Calculated properties

According to r2SCAN+U, Bi2MnPdO6 in R3 has a computed band gap of 0.69 eV.
According to DFT-r2SCAN, cubic AuCuInLa in F-43m, cubic has a computed band gap of 0.00 eV.